Compound, Case, Method, Remark, Lower limit of the ALD temperature window (scanned from 50 to 400 °C) [°C]
"thermal ALD of IrAl on Al/Ir-terminated IrAl(110) from Ir(C2H4)2Cp, then AlI3, then H2", "doses: 10 Pa for 2 s then 100 Pa for 10 s then 100 Pa for 10 s, with 5 s purges", a mean-field microkinetic model on r2SCAN+rVV10//rev-vdW-DF2 (worse than guessing on published processes), "this model missed its lab check; the model has no sink for the precursor's carbon, so any that stays limits growth", 175